r2SCAN+rVV10 gives Rh2As2SeS [P21] (remark: doubtful: it includes the strain energy of another functional's geometry) an E_form of -0.7 eV per atom.